r2SCAN gives Cd on Ga's site next to interstitial Ga in wurtzite GaN (P63mc) (charge +2) (remark: such values missed their lab check) an initial-state EB(defective) − EB(pristine) for N 1s, averaged over 2 atoms 1.9 Å from the defect center of 1.31 eV, an initial-state N 1s core-level binding energy shift relative to the pristine crystal for an atom 2.4 Å from the defect center of 0.95 eV, an initial-state N 1s core-level binding energy shift relative to the pristine crystal for an atom 2.6 Å from the defect center of 0.27 eV, an initial-state N 1s core-level binding energy shift relative to the pristine crystal for an atom 3.1 Å from the defect center of 1.43 eV and an initial-state EB(defective) − EB(pristine) for N 1s, averaged over 2 atoms 3.5 Å from the defect center of 1.06 eV. r2SCAN predicts that the complex formed by C at the N position and Ca at the Al position in wurtzite AlN (in the q = 0 charge state) (remark: such values missed their lab check) has an initial-state N 1s core-level binding energy shift relative to the pristine crystal for an atom 2.8 Å from the defect center of -0.66 eV, an average initial-state N 1s core-level shift (CLS, binding-energy scale) from pristine bulk for 2 atoms in the shell 2.9 Å from the defect center, lower in value of the shell's 2 environments of -0.79 eV, a N 1s BE(defective) − BE(pristine), initial state only, single atom, higher-valued of 2 kinds of site at 2.9 Å from the defect centre of 0.46 eV, an initial-state N 1s core-level binding energy shift relative to the pristine crystal for an atom 3.2 Å from the defect center of 0.13 eV, an initial-state EB(defective) − EB(pristine) for N 1s, averaged over 2 atoms 3.5 Å from the defect center of 0.01 eV and an initial-state N 1s core-level binding-energy shift relative to the perfect crystal (single atom 3.6 Å from the defect center, lower value of the 2 inequivalent sites at that distance) of 0.41 eV. r2SCAN gives the complex formed by Al at the Si position and C at the N position in sinoite (Si2N2O) (in the q = 0 charge state) (remark: such values missed their lab check) an initial-state N 1s core-level binding-energy shift relative to the perfect crystal (single atom 2.2 Å from the defect center, lower value of the 2 inequivalent sites at that distance) of -0.97 eV, a N 1s BE(defective) − BE(pristine), initial state only, single atom, higher-valued of 2 kinds of site at 2.2 Å from the defect centre of -0.32 eV, an initial-state O 1s core-level binding energy shift relative to the pristine crystal for an atom 2.2 Å from the defect center of -0.96 eV, an initial-state Si 2p core-level binding energy shift relative to the pristine crystal for an atom 2.4 Å from the defect center of -0.15 eV, an initial-state Si 2p core-level binding energy shift relative to the pristine crystal for an atom 2.5 Å from the defect center of -0.13 eV and an initial-state N 1s core-level binding energy shift relative to the pristine crystal for an atom 3.0 Å from the defect center of 0.07 eV. r2SCAN predicts that the complex formed by Mg at the B position and Mg at the B position in h-BN (No. 194) (0 charge state, lattice parameters fixed at experimental values) (remark: such values missed their lab check) has an initial-state N 1s core-level binding energy shift relative to the pristine crystal for an atom 1.3 Å from the defect center of 0.53 eV, an initial-state N 1s core-level binding energy shift relative to the pristine crystal for an atom 1.8 Å from the defect center of -1.57 eV, an initial-state N 1s core-level binding energy shift relative to the pristine crystal for an atom 2.2 Å from the defect center of -2.40 eV, an initial-state N 1s core-level binding energy shift relative to the pristine crystal for an atom 2.4 Å from the defect center of -1.80 eV, an initial-state N 1s core-level binding energy shift relative to the pristine crystal for an atom 2.7 Å from the defect center of 1.20 eV and an initial-state N 1s core-level binding-energy shift relative to the perfect crystal (single atom 3.5 Å from the defect center, lower value of the 2 inequivalent sites at that distance) of 0.91 eV.